{"compound": "Ag2 As1 Sb1 Se2", "space_group": "Pmn2_1, No. 31", "method": "MN15-L", "remark": "doubtful", "n(589 nm)": 3.445}
{"compound": "N3 Nb1 Ta1 V1", "space_group": "P3m1, No. 156", "system": "substitutional carbon on the nitrogen site (next to 3 Nb and 3 Ta), doped with 16.7% carbon", "method": "DFT (r2SCAN)", "remark": "doubtful: two programs disagree under PBEsol", "n(589 nm)": 4.432, "extinction coefficient κ (λ = 589 nm)": 1.878, "extinction coefficient κ (λ = 193 nm)": 2.392}
{"compound": "Ag1 Au2 Cu1 S8", "space_group": "P2, No. 3", "method": "hybrid DFT (HSE06)", "remark": "doubtful: two programs disagree under PBEsol", "n(589 nm)": 3.383}
{"compound": "Al8 Co1 Ni1 Rh6", "space_group": "I4/mmm, No. 139", "method": "SCAN", "remark": "doubtful", "n(589 nm)": 2.862}
{"compound": "CaSnGeP2", "space_group": "R3m", "method": "HSE03", "remark": "doubtful", "n(589 nm)": 4.294}
{"compound": "Ag1 Cu1 Hg1 Se2 Si1 Te2", "space_group": "Aem2, No. 39", "method": "DFT (r2SCAN)", "remark": "doubtful: two programs disagree under PBEsol", "n(589 nm)": 3.193, "extinction coefficient κ (λ = 589 nm)": 1.329}
{"compound": "Rb2Cs2Au8As3P", "space_group": "C222", "method": "DFT (r2SCAN)", "remark": "doubtful", "n(589 nm)": 3.000}
{"compound": "As2 Bi1 Pt2 Sb1", "space_group": "P2_1, No. 4", "method": "DFT-PBEsol", "remark": "doubtful", "n(589 nm)": 4.838}
{"compound": "Ge1 Mo1 Si1", "space_group": "P3_212, No. 153", "method": "optB86b-vdW", "remark": "doubtful", "n(589 nm)": 5.053, "extinction coefficient κ (λ = 589 nm)": 2.642}
{"compound": "D03 WTa3", "method": "DFT (r2SCAN)", "remark": "doubtful: two programs disagree under PBEsol", "n(589 nm)": 2.898, "extinction coefficient κ (λ = 589 nm)": 2.467, "n(193 nm)": 1.576, "extinction coefficient κ (λ = 193 nm)": 3.689}
{"compound": "Ca4GeTe3S2", "space_group": "P1", "method": "DFT (r2SCAN)", "remark": "doubtful: two programs disagree under PBEsol", "n(589 nm)": 3.009}
{"compound": "Cu4 Ni3 Pt1 Sc4 Sn4", "space_group": "P-43m, No. 215", "method": "DFT (r2SCAN)", "remark": "doubtful", "n(589 nm)": 2.870}